Calculated properties

crystal  symmetry  theory  V/N [Å³/atom]
Cd1 Mn4 P4 S1  I4/mmm, no. 139  MACE-MPA-0 (machine-learned potential)  17.8